Al (Fm-3m), under a constant hydrostatic tension of 2 GPa, in shear on (111) along [11-2], other stresses relaxed, stress and strain counted from the hydrostatic state | r²SCAN | length of the most stretched Al–Al bond at 0% shear strain: 2.841 Å | length of the most stretched Al–Al bond at 1.4% shear strain: 2.860 Å | length of the most stretched Al–Al bond at 3.5% shear strain: 2.890 Å | length of the most stretched Al–Al bond at 7% shear strain: 2.944 Å | length of the most stretched Al–Al bond at 10.5% shear strain: 3.003 Å | length of the most stretched Al–Al bond at 14% shear strain: 3.065 Å